Calculated properties

Task: estimate the PBEsol result for Al₄Ca₃SrO₁₀ (P1) (remark: doubtful: the cell and its end members may not have kept one structure).
Answer: ΔH_mix relative to Ca₂Al₂O₅ (Ima2) and Sr₂Al₂O₅ (Ima2) 3.260 meV atom⁻¹